Compound & Space group & Functional & Calculated Eg [eV] \\
\hline
CsRbSe6 & P1 & r²SCAN & 1.16 \\
Li4Ag3 & I4/mmm & LDA & 0.00 \\